First-principles data

Compound & Space group & Method & Average DOS within approximately ±0.2 eV of the Fermi level [states/eV per atom] \\
\hline
Ni2Cu4Al & C2/m & r2SCAN meta-GGA & 0.459 \\
Ti5Pt4Au & P4/mmm & HLE17 & 1.238 \\